Calculated properties

krypton (Kr) in Pm-3n, cubic, at a pressure of 6 GPa / HSE06+D3 / lattice parameter along the a axis 6.333 angstrom / crystal density 4.383 g/cc / mean nearest-neighbour distance 3.260 angstrom / distance from krypton to the closest atom in its first coordination shell 3.166 angstrom / longest Kr bond length in the first coordination shell 3.878 angstrom / volumetric strain -45.59 %; vs measured: Kr (solid, Fm-3m) at ambient pressure: density = 2823 kg/m³, or 2.823 g/cm³ (solid at the melting point)
BiAlPAs in P-4m2, tetragonal / rMS-RPBEl / electronic DOS in a window of about ±0.2 eV centered on the Fermi energy 0.166 states/eV per atom
CsIrTe2 in P63/mmc, hexagonal / SOGGA11 / minimum optical phonon frequency ω_min at the Γ point (imaginary modes negative) 18.98 cm-1
Cs2V2TeSSe4 in P1 / DFT-LDA / ΔE_mix vs. P-1 CsVSSe2 and P-1 CsVTeSe2 13.54 meV per atom
Ga3AlN3Sb in Amm2, orthorhombic / HSE06 hybrid DFT / θD from elastic constants 430.8 K
HgCd3SSe3 in Cm, monoclinic / DFT-LDA (remark: doubtful: the gap is so narrow that the bands may be inverted) / hole conductivity effective mass (directional harmonic mean) 0.072 mₑ
IrNiCu2 in Pmm2 / PET-OMat-S (machine-learned potential) / formation energy per atom 0.08 eV per atom
Ta2WSi6 in C222 / TPSS / electronic DOS in a window of about ±0.2 eV centered on the Fermi energy 0.283 states/eV per atom
HfIrCu in Cmcm, orthorhombic, -2.25% isotropic strain within the (010) plane / PET-MAD-S 1.6 (machine-learned potential) / strain energy 14.66 meV per atom / ⟨σ∥⟩ (tension positive) -6.414 GPa
LaCu2Zn2 in I4/mmm, +3% biaxial strain in the (110) plane / DFT (PBEsol) / electronic DOS in a window of about ±0.2 eV centered on the Fermi energy 0.609 states/eV per atom / strain energy 4.679 meV per atom / ⟨σ∥⟩ (tension positive) 1.644 GPa
ZrTeS4 in P2/m, monoclinic / r2SCAN+D3(BJ) / mean atomic volume 23.8 Å³ per atom
AuGaS2 in R-3m, rhombohedral / DFT (PBEsol) / mean atomic volume 19.8 Å³ per atom
ScCuHfS4 in Imma / DFT (PBEsol) (remark: without LO-TO splitting) / highest optical phonon frequency at Γ 379 cm-1
BaLaAu4 in Cmmm, orthorhombic / DFT (PBEsol) / mean atomic volume 25.4 Å³ per atom
Ba2CuNiGe6 in Amm2, orthorhombic / HISS+SOC / mean atomic volume 20.5 Å³ per atom
LiNbO3-type zinc metagermanate in R3c, rhombohedral / r2SCANh / mean atomic volume 9.4 Å³ per atom